L10 MgIn | GGA-PBE | modulus of rigidity: 13 GPa | Young's modulus (Y): 35 GPa
Ba3FeOsO7 (No. 38) | r²SCAN+U | heat of formation: -2.22 eV per atom
FeCl3 (ferric chloride) (No. 44) | HSE06+D3 | net magnetization: 0.00 Bohr magnetons per atom
ScMnCo2Si2 (No. 31) | r²SCAN | energy of antiparallel relative to parallel spins with identical cell and atomic positions: 25.1 meV per magnetic atom | Δ(E_AFM − EFM) per +1% volumetric strain: 0.17 meV per magnetic atom | relative volume excess of the ferromagnetic state over the antiparallel spin state: 0.05 % | ratio of local moment magnitudes in the ferromagnetic state to those in the antiferromagnetic state: 0.92
KVWCl6 (No. 143) | r²SCAN+U | largest site-resolved magnetic moment: 2.44 Bohr magnetons | magnetization: 0.00 T | ferromagnetic stabilization energy relative to the lowest competing magnetic order: -148 meV per magnetic atom
Cs2MnI4 (P21/m) | r²SCAN+U+rVV10 | density: 4.23 g/cm^3 | decomposition energy ΔEd (compound minus competing phases): 5 meV/atom
Cs4TlBr5 (No. 166) | r²SCAN | optical dielectric constant calculated with r2SCAN: 3.34
Cs2Cd3Se4 (No. 72) | GGA-PBE | density: 4.95 g/cm^3 | atomization energy per atom: 2.46 eV per atom
Mg3Fe3Ti2O12 (P1) | r²SCAN | net magnetization: 0.60 Bohr magnetons per atom
Ra(N3)2 (radium azide) (No. 12) | r²SCAN | density: 4.52 g/cm^3 | atomization energy per atom: 4.46 eV per atom
KFe3SiO7 (No. 143) | r²SCAN | heat of formation: -2.07 eV per atom
Na2LiAlP2 (P-4m2) | evGW0 | calculated E_gap: 2.51 eV
natisite-type lithium vanadyl silicate | GGA-PBEsol | density: 3.21 g/cm^3
K2Ba3S6 (No. 25), start: HSE06 | G0W0@HSE06 | minimum direct G0W0 band gap (HSE06 starting point): 3.75 eV | smallest vertical gap relative to the band gap Eg, both from HSE06-based G₀W₀: 0.11 eV
ordered Ba0.5Sr0.5CrO2 (No. 123) | r²SCAN | net magnetization: 0.00 Bohr magnetons per atom
Mg2Ru5Sn3 (No. 12) | derived from the RPA on formation and cohesion (on PBEsol's orbitals) | E_form(RPA) normalised by the number of Mg atoms: -0.94 eV
LiBa2MgAs2 (Ibam) | r²SCAN | cell volume per atom: 26.9 Å³ per atom
Cr3Ge (No. 223) | GGA-PBE | heat of formation: -0.11 eV per atom
Ba3Al2Si3 (P-62m) | GGA-PBE | heat of formation: -0.33 eV per atom
MgBe2F6 (No. 5) | GGA-PBE | heat of formation: -3.31 eV per atom
YCo2C2 (No. 194) | r²SCAN | cell volume per atom: 11.2 Å³ per atom
Co9Ga8Ge2 (No. 166), spin-paired calculation | r²SCAN | density: 9.00 g/cm^3 | atomization energy per atom: 3.96 eV per atom | D(EF): 0.542 per eV per atom
TiFeNiPt (No. 123) | DFT-LDA (remark: the magnetic order is undecided) | largest site-resolved magnetic moment: 1.14 Bohr magnetons | magnetization: 0.28 T | unsigned degree of spin polarisation at EF: 23 % | ferromagnetic stabilization energy relative to the lowest competing magnetic order: 2 meV per magnetic atom
K2NaScBr6 (No. 225) | HSE | calculated E_gap: 4.51 eV